With r²SCAN, we obtain for ScNiGe (Pnma) a shear modulus of 69 GPa and a Young's modulus of 176 GPa.
With revTPSS, we obtain for Cu2TiAl (Fm-3m) a net moment of 0.0 μB per atom.
Calculations on ordered Mg0.5Hg0.5Te (I-42d) with r²SCAN+rVV10 with independent particles and HSE06's gap yield a spread of the onset of absorption between polarisations of 0.01 eV, an electronic permittivity by independent particles of 7.47 and an absorption coefficient at 589 nm of 4.99 per μm.
With r²SCAN, we obtain for In7Te (Fm-3m) a density of 6.91 g/cm³, an energy above competing phases of 96 meV/atom and a states at Fermi level of 0.38 per eV per atom.
Calculations on CaBi4O9 (P2/c) with HSE06 yield a theoretical band gap of 2.2 eV.
With r²SCANh, we obtain for RbCuO2 (Cmcm) (remark: without LO-TO splitting) a top optical phonon of 705 cm⁻¹.
Calculations on NaCuZrS3 (Pnma) with HSE06, on the structure from r²SCAN yield an electronic permittivity in HSE06 of 6.21.
With r²SCAN, we obtain for Li3MgAu2 (P-3m1) an energy of formation of -0.5 eV per atom.
With r²SCAN, we obtain for LaNiZn11 (C2/m) a bulk modulus of 94 GPa.
With r²SCAN+U+rVV10, we obtain for LiCoSbO4 (Imma) a largest atomic moment of 2.60 μB, a magnetisation of 0.00 T and a lead of parallel spins over the best other order of -5 meV per magnetic atom.
Calculations on Ho2Mn2C3 (C2/m) with r²SCAN yield a volume of 13 Å³ per atom.
Calculations on Li8SiO6 (P63cm) with HSE06, of the electrons alone, at long wavelengths yield a birefringence of 0.007 and a refractive index of 1.603.